Computed values

* gaseous GaMe2(OCH2CF3): PBE0-D3(BJ) central-atom-to-ligand Ga-C distance 1.948 Å, central-atom-to-ligand Ga-O distance 1.812 Å, intrinsic atomic orbital partial charge on the central gallium 1.04 e, net Bader charge on the Ga center 1.47 e
* gaseous GaMe2(NHtBu): PBE0-D3(BJ) central-atom-to-ligand Ga-C distance 1.956 Å, central-atom-to-ligand Ga-N distance 1.821 Å, intrinsic atomic orbital partial charge on the central gallium 0.89 e, net Bader charge on the Ga center 1.41 e
* gaseous GaMeF2⁺, doublet, cation of: difluoro(methyl)gallium: ωB97X-D3(BJ) Ga–C distance 2.243 Å, Ga–F distance (center to ligand) 1.694 Å, θ(C–Ga–F) 105 degrees, F–Ga–F interatomic angle 151 degrees
* product complex (PC) for the ligand exchange Ga(CH3)3(g) + Zn(C2H5)2(g) → Ga(C2H5)(CH3)2(g) + Zn(C2H5)(CH3)(g), in the singlet electronic state: ωB97X-D3(BJ) Ga–C distance (bond broken in the reaction) 2.59 Å, bond order (Mayer) of the Ga–C bond broken on going from reactants to products 0.14, Zn–C distance (bond broken in the reaction) 2.91 Å, bond order (Mayer) of the Zn–C bond broken on going from reactants to products 0.06, gallium–carbon distance for the bond that the reaction forms 2.00 Å, bond order (Mayer) of the Ga–C bond formed on going from reactants to products 0.93
* gaseous GaMe(SiMe3), name: methyl(trimethylsilyl)gallium: ωB97X-D3(BJ) Ga–C distance (center to ligand) 1.991 Å, Ga–Si distance 2.432 Å, θ(C–Ga–Si) 122 degrees
* intermediate in the gas-phase exchange of ligands between Ga(C2H5)3 and Al(CH3)3 to give Ga(C2H5)2(CH3) and Al(C2H5)(CH3)2, on the singlet surface, new bonds made with the old ones still present: ωB97X-D3(BJ) Ga–C distance (bond broken in the reaction) 2.18 Å, bond order (Mayer) of the Ga–C bond broken on going from reactants to products 0.51, Al–C distance (bond broken in the reaction) 2.13 Å, bond order (Mayer) of the Al–C bond broken on going from reactants to products 0.62, gallium–carbon distance for the bond that the reaction forms 2.19 Å, bond order (Mayer) of the Ga–C bond formed on going from reactants to products 0.54
* gaseous GaCp: PBE0-D3(BJ) central-atom-to-ligand Ga-C distance 2.418 Å, intrinsic atomic orbital partial charge on the central gallium 0.26 e, net Bader charge on the Ga center 0.50 e
* the transition state of the gas-phase ligand exchange Ga(CH3)3 + SiH(CH3)3 → GaH(CH3)2 + Si(CH3)4, singlet path: ωB97X-D3(BJ) Ga···C separation in the bond undergoing cleavage 2.10 Å, Mayer bond order (MBO) of the Ga–C bond being broken 0.66, Si···H separation in the bond undergoing cleavage 1.70 Å, Mayer bond order (MBO) of the Si–H bond being broken 0.44, Ga-H distance (forming bond) 1.66 Å, MBO(Ga···H) for the bond being formed 0.43
* gaseous GaMeCl2⁻, doublet, anion of: dichloro(methyl)gallium: ωB97X-D3(BJ) Ga–C distance 2.013 Å, Ga–Cl distance (center to ligand) 2.289 Å, smallest C–Ga–Cl bond angle 106 degrees, ∠(C–Ga–Cl)_max 107 degrees, Cl–Ga–Cl interatomic angle 106 degrees
* gaseous GaMe2(SH): PBE0-D3(BJ) central-atom-to-ligand Ga-C distance 1.952 Å, central-atom-to-ligand Ga-S distance 2.211 Å, intrinsic atomic orbital partial charge on the central gallium 0.81 e, net Bader charge on the Ga center 1.30 e
* pre-reaction complex of the gas-phase protolysis Ga(C2H5)3 + N2H4 → Ga(NH2NH)(C2H5)2 + C2H6, in the singlet electronic state: ωB97X-D3(BJ) Ga–C distance (bond broken in the reaction) 2.00 Å, bond order (Mayer) of the Ga–C bond broken on going from reactants to products 0.98, H–N distance (bond broken in the reaction) 1.01 Å, bond order (Mayer) of the H–N bond broken on going from reactants to products 0.99, gallium–nitrogen distance for the bond that the reaction forms 2.18 Å, bond order (Mayer) of the Ga–N bond formed on going from reactants to products 0.39
* gaseous GaMe(NH2)2⁻, doublet, anion of: diamido(methyl)gallium: ωB97X-D3(BJ) (remark: the ion is at best metastable) Ga–C distance 2.013 Å, Ga–N distance (center to ligand) 1.922 Å, smallest C–Ga–N bond angle 112 degrees, ∠(C–Ga–N)_max 113 degrees, N–Ga–N interatomic angle 109 degrees
* gaseous GaMe(NHtBu)⁻, singlet, anion of: (tert-butylamido)(methyl)gallium: ωB97X-D3(BJ) Ga–C distance (center to ligand) 2.093 Å, Ga–N distance 1.951 Å, θ(C–Ga–N) 93 degrees
* intermediate in the gas-phase exchange of ligands between Ga(CH3)3 and AlI3 to give Ga(CH3)2I and Al(CH3)I2, on the singlet surface, new bonds made with the old ones still present: ωB97X-D3(BJ) Ga–C distance (bond broken in the reaction) 2.27 Å, bond order (Mayer) of the Ga–C bond broken on going from reactants to products 0.39, Al–I distance (bond broken in the reaction) 2.59 Å, bond order (Mayer) of the Al–I bond broken on going from reactants to products 0.77, gallium–iodine distance for the bond that the reaction forms 2.68 Å, bond order (Mayer) of the Ga–I bond formed on going from reactants to products 0.51
* saddle point for the gas-phase Ga(C2H5)3 + SiH4 → Ga(C2H5)2(SiH3) + C2H6 silylation reaction, along the singlet reaction coordinate: ωB97X-D3(BJ) Ga···C separation in the bond undergoing cleavage 2.18 Å, Mayer bond order (MBO) of the Ga–C bond being broken 0.59, H···Si separation in the bond undergoing cleavage 1.87 Å, Mayer bond order (MBO) of the H–Si bond being broken 0.37, Ga-Si distance (forming bond) 2.62 Å, MBO(Ga···Si) for the bond being formed 0.47
* gaseous [Ga(iBu)3]2: PBE0-D3(BJ) central-atom-to-ligand Ga-C distance 1.975 Å, intrinsic atomic orbital partial charge on the central gallium 0.79 e, net Bader charge on the Ga center 1.27 e, internuclear distance between the central atoms 3.573 Å